Relaxed structures from a DFT study of the reaction Ti(N(CH3)2)2Cl2* → Ti(N(CH3)2)2Cl* + Cl* on Al-terminated γ-TiAl(110) precovered with 19.0 Ti per nm²

They can include metastable forms and reference structures, such as a clean host or a free molecule. Learned potentials proposed many of the starting structures, and made any amorphous part.

A slab (Al48Ti62), relaxed in rev-vdW-DF2 with the first 48 atoms held:
110
Lattice="12.1905 0 0 -4.0635 11.2331 0 0 0 27.5" pbc="T T F"
Al 0 1.404 6
Al 4.064 1.404 6
Al 8.127 1.404 6
Al 0 4.212 6
Al 4.064 4.212 6
Al 8.127 4.212 6
Al 0 7.021 6
Al 4.064 7.021 6
Al 8.127 7.021 6
Al 0 9.829 6
Al 4.064 9.829 6
Al 8.127 9.829 6
Ti 2.032 0 7.404
Ti 6.095 0 7.404
Ti 10.159 0 7.404
Ti 2.032 2.808 7.404
Ti 6.095 2.808 7.404
Ti 10.159 2.808 7.404
Ti -2.032 5.617 7.404
Ti 2.032 5.617 7.404
Ti 6.095 5.617 7.404
Ti -2.032 8.425 7.404
Ti 2.032 8.425 7.404
Ti 6.095 8.425 7.404
Al 0 1.404 8.808
Al 4.064 1.404 8.808
Al 8.127 1.404 8.808
Al 0 4.212 8.808
Al 4.064 4.212 8.808
Al 8.127 4.212 8.808
Al 0 7.021 8.808
Al 4.064 7.021 8.808
Al 8.127 7.021 8.808
Al 0 9.829 8.808
Al 4.064 9.829 8.808
Al 8.127 9.829 8.808
Ti 2.032 0 10.212
Ti 6.095 0 10.212
Ti 10.159 0 10.212
Ti 2.032 2.808 10.212
Ti 6.095 2.808 10.212
Ti 10.159 2.808 10.212
Ti -2.032 5.617 10.212
Ti 2.032 5.617 10.212
Ti 6.095 5.617 10.212
Ti -2.032 8.425 10.212
Ti 2.032 8.425 10.212
Ti 6.095 8.425 10.212
Al -0.002 1.402 11.614
Al 4.066 1.406 11.614
Al 8.127 1.404 11.605
Al 0 4.206 11.612
Al 4.064 4.213 11.618
Al 8.127 4.219 11.612
Al 0 7.021 11.605
Al 4.061 7.019 11.614
Al 8.129 7.023 11.614
Al 0 9.836 11.612
Al 4.064 9.822 11.612
Al 8.127 9.829 11.618
Ti 2.03 0.007 12.997
Ti 2.034 2.801 12.997
Ti 6.104 2.821 12.977
Ti 10.148 2.811 12.974
Ti -2.021 5.614 12.974
Ti 2.023 5.604 12.978
Ti 6.093 5.624 12.997
Ti -2.022 8.438 12.977
Ti 2.021 8.428 12.974
Ti 6.097 8.418 12.996
Ti 2.043 11.23 12.975
Ti 6.086 11.22 12.977
Al -0.033 1.401 14.441
Al 4.097 1.408 14.442
Al 8.127 1.404 14.424
Al 0 7.02 14.424
Al 4.03 7.017 14.443
Al 8.161 7.024 14.441
Al -0.009 4.183 14.455
Al 4.064 4.213 14.483
Al 8.136 4.242 14.455
Al 4.054 9.799 14.455
Al 8.127 9.829 14.482
Al 0.009 9.859 14.455
Ti 2.027 0.034 15.815
Ti 2.036 2.775 15.815
Ti 6.149 2.849 15.785
Ti 10.105 2.819 15.79
Ti -1.978 5.606 15.79
Ti 1.978 5.575 15.785
Ti 6.091 5.65 15.817
Ti 1.977 8.435 15.789
Ti 6.1 8.392 15.813
Ti -1.979 8.466 15.785
Ti 2.087 11.222 15.789
Ti 6.042 11.192 15.785
Ti 8.127 1.405 17.222
Ti -0.001 7.02 17.222
Ti -0.364 1.389 17.299
Ti 4.427 1.418 17.299
Ti 0.068 4.13 17.273
Ti 4.063 4.212 17.288
Ti 8.058 4.293 17.274
Ti 3.7 7.007 17.299
Ti 8.491 7.036 17.299
Ti 4.132 9.745 17.274
Ti 8.127 9.829 17.288
Ti -0.068 9.912 17.274
Ti 2.031 1.402 18.135
Ti 6.094 7.03 18.135
